First-principles data

Formula; Symmetry; System; Theory; Result
trigonal Co₄NiCu; P3m1; (11-20) facet, d_slab = 7.4 Å; SOGGA; net magnetic moment 1.25 μB per atom
TaNi4Ga; C2/m; (100) surface, 4.2 Å film; vdW-DF3-opt1; density of states within about 0.2 eV of the Fermi level 0.639 states/eV per atom
CoIrPt2Si2; P-4m2; -; PBEsol+DMFT; "largest lasting moment of a d shell in the paramagnet 0.385 μB; largest instantaneous moment of a d shell 1.406 μB; mass enhancement of the quasiparticles 1.408"
trigonal Mn₂Ga₂Sn; P-3m1; (0001) facet, d_slab = 5.0 Å; PBEsol+SOC; work function 4.71 eV
YPdAs; Pnma; (100) surface, 10.4 Å film; HISS+SOC; ionization potential 2.44 eV
tetragonal Ta₂Al; I4₁/amd; (001) facet, d_slab = 6.5 Å; r²SCAN; density of states within about 0.2 eV of the Fermi level 0.727 states/eV per atom
hexagonal Mg₆Y₆Rh₂Ag₂ZnAu; P-6; -; r²SCAN; "density of states within about 0.4 eV of the Fermi level 0.705 states/eV per atom; energy of mixing from Mg3Y3RhAgZn and Mg3Y3RhAgAu in the P-6 structure 2.904 meV/atom"
orthorhombic Sc₅Si₂Te₂; Cmce; -; GGA-PBEsol; bulk modulus 83 GPa